Computed values

* Ga2Al4AsP5 (P3m1): HSE06 theoretical Eg 2.10 eV